crystal; system; theory; remark; result
amorphous SiO2 film surface with an areal OH density of 4.1/nm²; "reaction O-H* + Ru(C6H6)(chd) → O-Ru(C6H6)(chd·H)* (Ru(C6H6)(chd) = (benzene)(1,3-cyclohexadiene)ruthenium) at a full inhibitor layer of bis(dimethylamino)dimethylsilane (bound by SiMe2(NMe2)2 + H* → SiC4H12N* + C2H7N; 2.1 per nm²), 1.45 nm² surface unit cell, gas-phase pressure of 10 Pa"; transition-state theory on ωB97M-V//r²SCAN+rVV10; "not checked against measurements; one patch of a glass that a learned potential made; the slab has a lower form; with estimated vibrations"; "Arrhenius activation energy for reaction from the adsorbed state (250 °C) 2.18 eV; log10 of the forward rate constant from the adsorbed state (s⁻¹) at 250 °C -8.5; log10 of the reverse rate constant in s⁻¹ at 250 °C 5.7; log10 of the site-normalised forward rate (s⁻¹) at 250 °C, reverse step neglected -14.3"
amorphous InGaZnO4 of low density (4.75 g/cm³); In atom (bonded to 6 O at 2.15 to 2.27 Å), defect-free, quenched sample 1; LAK on r²SCAN geometries; "such values missed their lab check, which had only other elements; a learned potential made the glass"; QCC C_Q for In-115 156 MHz
bare Si(100), with buckled dimers (p(2×2)); "Cl atom (in Cl5Si2; bonded to Si; Cl-Si 2.09 Å) of reacted Si2Cl6 (split into Cl5Si2 (on Si) and Cl (on Si)), coverage 0.85 per nm²"; HSE06 ΔSCF on r²SCAN+rVV10 geometries; "its lab check passed, but had no case like this; other products may be lower"; Cl 2p3/2 core-electron binding energy (CEBE) from the adsorbate-free substrate's vacuum level on a scale anchored to one measured line 205.17 eV
CH3CH2CH adsorbed on the Ru (10-11) facet; -; rev-vdW-DF2; some starts fell apart, so it may be short-lived; "net Bader charge of the adsorbate -0.36 e; work function change upon adsorption at one adsorbate per 0.93 nm² -0.52 eV; highest-frequency harmonic mode of the adsorbate 3013 cm^-1"
free-standing (100) slab of polar orthorhombic (Pca21) HfO2 with 8 cation layers; c as the polar axis, 2 O removed from each side per 25 Å² cell, 2 F added for every O removed; r²SCAN+rVV10; not checked against measurements; "surface stress σs parallel to the 5.01 Å side of the cell (+ tensile, − compressive) 0.41 N/m; surface stress ⊥ 5.01 Å cell edge (+ tensile, − compressive) -0.57 N/m; shear surface stress abs(f12) (axis 1 along the 5.01 Å lattice vector) 0.73 N/m"
the reaction CH3CH2CH2* → CH3CHCH2* + H* on Mo(111); -; optB88-vdW//rev-vdW-DF2; the same calculation in rev-vdW-DF2 missed its lab check; activation barrier relative to the adsorbed reactant 0.44 eV
aqueous conversion of [Co(O2)(H2O)5]⁺ (octahedral, quintet, ligand bound by 1 O) to [Co(O2)(H2O)4]⁺ (trigonal bipyramidal, quintet, ligand bound by 1 O); "balanced by liquid water; ligand, in any protonation state: peroxide"; r²SCAN-D4/SMD//B3LYP-D4 with no outer waters; "not checked against measurements; a ligand is largely a radical, so the oxidation state is only formal"; standard-state Gibbs free energy change (25 °C) 22.8 kJ/mol